DFT results

Compound & Symmetry & Method & Result \\
\hline
InZn$_{4}$Cu$_{3}$Pd$_{2}$ & Cmmm, #65 & r²SCAN & enthalpy of formation -0.3 eV/atom \\
Ba2ZrPoO6 & Fm-3m & r²SCAN & mass density 6.95 g/cc; cohesive energy (E$_{coh}$) 5.65 eV/atom \\